crystal & space group & case & functional & remark & result \\
\hline
Al(CH3)Cl2* on Co(0001) & - & - & detailed balance with unit sticking on rev-vdW-DF2 & this method missed its lab check on binding energies; a bond is so stretched that an adsorbate may be little more than its pieces; some starts fell apart, so it may be short-lived & log10 of the desorption rate constant in s⁻¹ at 200 °C -2.3; log10 of the desorption rate constant in s⁻¹ at 300 °C 1.0; log10 of the desorption rate constant in s⁻¹ at 400 °C 3.2 \\
GaAs & - & S–Ga complex (SAs–GaAs), charge -1, Cs symmetry, atom: the defect's S, with 4 Ga as neighbours & r2SCAN & - & highest local vibrational mode (LVM) frequency with only this atom allowed to move 252 1/cm; second-highest vibrational wavenumber from the single-atom partial Hessian (all other atoms frozen) 237 1/cm; Einstein-oscillator wavenumber ν̃_E for one atom vibrating along its axis of smallest force constant in an otherwise rigid lattice 211 1/cm; highest single-atom vibrational wavenumber in a 64-site cell with one k-point and all other atoms frozen 252 1/cm \\
α-cristobalite SiO2(101) with 4.9 single silanols per nm² & - & band of the Si-O stretch of OH bonded to Si (mixed with the motion of the slab's own bonds; the higher in wavenumber of 2 such; one mode per cell) at the reacting site before the step O-HfCl3* + O → O-HfOCl2* + Cl (earlier: HfCl4 binds at O-H and loses Cl as HCl), 1.6 nm² cell & r2SCAN+rVV10 & not checked against measurements & IR intensity per cell from the dynamic dipole normal to the surface 6.6 km/mol \\
hafnon (HfSiO4) & - & Y–Y complex (YHf–YHf), charge state 0, spin S = 1, roughly C2h local symmetry & HSE06 & - & total net spin on hafnium atoms -0.01 electrons; total net spin on oxygen atoms 2.06 electrons; total net spin on silicon atoms -0.03 electrons; total net spin on yttrium atoms -0.02 electrons \\
a-InGaZnO (In:Ga:Zn = 1:4:1) & - & O atom (bonded to 3 Ga; 3.45 Å from the defect) at interstitial H (charge -1; as a hydroxyl; nearest metals Ga at 2.4 Å, Ga at 2.6 Å, Zn at 2.7 Å, Ga at 2.8 Å and In at 3.0 Å) & r2SCAN & not checked against measurements; a learned potential made the glass; it may ionize in a larger cell; metals trap two of the electrons, and in HSE06 such forms are almost never as stable as charge +1; without the cell's charged background, about 0.2 eV higher per unit of positive charge; with the core hole its sign may differ & O 1s binding energy shift in the initial-state approximation, relative to the O mean in the pristine film 0.41 eV; initial-state O 1s core-level binding energy shift relative to the same atom in the defect-free structure 0.16 eV \\
β-Si3N4(0001) with 6.0 NH2 and 6.0 NH per nm² & - & etch step (*N)SnF3 + HCl(g) → *NH + SnClF3(g) (HCl breaking the last Sn-N back bond; once the site has reacted with 2 HF; Sn in place of the reacting Si atom; the site also has a dative bond to *NH; the site also has a dative bond to *NH2), 1.50 nm² cell & HSE06-D3(BJ)//r2SCAN+rVV10 with a ωB97M-V cluster correction & not checked against measurements; a proton is already shared or passed in the adsorbed state & energy change on adsorption of the intact reactant (negative if bound) -0.95 eV \\
cubic Y2O3 & Ia-3 & interstitial H, net spin 1 μB at charge 0 and 0 μB at charge -1, in a metastable form at charge 0 & r2SCAN & one charge is never the lowest (negative U); such barriers missed their lab check, and real ones can be far lower & classical e⁻ capture barrier (CCD curve crossing, q_initial = 0) 0.76 eV \\
Pca2_1 ZrO2:(La,Sc) with 6.25% La and 6.25% Sc on the cation sublattice and 3.12% charge-compensating V_O on the O sublattice & - & fully relaxed, single Zr28La2Sc2O62 SQS & PBEsol & a more distorted form of the stress-free polar phase is lower & mean static dielectric constant at fixed strain 27.4; static k value along the long a-axis at fixed strain 23.4; constant-strain static dielectric constant, b-axis component 27.8; clamped static relative permittivity along the polar axis c 31.1 \\
a-InGaZnO (In:Ga:Zn = 1:2:1) & - & H atom (neighbours Ga at 1.58 Å (which has 4 O), Ga at 2.20 Å (4 O); nearest O at 2.39 and 2.66 Å) at an O vacancy with one H 3.5 Å away (charge -1; as H on metal; the missing O was bonded to 1 In and 2 Ga; the metals nearest to the vacant site are In at 1.5 Å, Ga at 1.7 Å, In at 2.6 Å, Ga at 2.9 Å and Ga at 3.2 Å) & HSE06 on r2SCAN geometries & such values missed their lab check, which had only other elements; a learned potential made the glass; metals trap two of the electrons, and in HSE06 such forms are almost never as stable as charge +1 & electric quadrupole coupling constant C_Q of the ²H nucleus 0.079 MHz; electric-field-gradient (EFG) asymmetry η 0.06 \\
reaction AlH2(iPr-amd)* → AlH(iPr-amd)* + H* on Al-terminated Ni2Al3(10-11) & - & iPr-amd: N,N'-diisopropylacetamidinate & harmonic transition-state theory on r2SCAN+rVV10//rev-vdW-DF2 & the same calculation in rev-vdW-DF2 missed its lab check on barriers & log10(k_f/s⁻¹) at 200 °C 9.6; log10(k_f/s⁻¹) at 300 °C 10.6; log10(k_f/s⁻¹) at 400 °C 11.3; common logarithm of the rate constant of the back reaction in s⁻¹ per site, at 300 °C and unit coverages 5.8; log10 of the fraction of gas-phase collisions with the surface that lead to reaction at 300 °C 0.0 \\
elementary step *MoOI4 → *MoOI3 + *I on tetragonal-phase MoSi2(110) with mixed Mo/Si termination & - & - & rev-vdW-DF2 & this method puts whole depositions too far uphill & ΔE_r (each adsorbed species calculated separately) -0.52 eV \\
ZnTe & - & Al dopant on a Zn site (AlZn), q = +1, no scattering by free electrons or holes & PBEsol (partly with r2SCAN force constants) + T-matrix and Boltzmann transport & the same calculation in r2SCAN missed its lab check on dopants that give free carriers; the defect's scattering is probably a little low & lattice contribution to the thermal conductivity at 300 K with 1 × 10¹⁷ defects per cm³ 21.6 W/m·K; lattice thermal conductivity at 300 K for a defect concentration of 1 × 10¹⁸ cm⁻³ 21.6 W/m·K; κ_lat(300 K) at a defect concentration of 1×10¹⁹ cm⁻³ 21.4 W/m·K; lattice thermal conductivity κ_L (300 K, 1e20 defects/cm³) 19.6 W/m·K; lattice part of the thermal conductivity at 300 K with 1 × 10²¹ defects per cm³ 12.0 W/m·K \\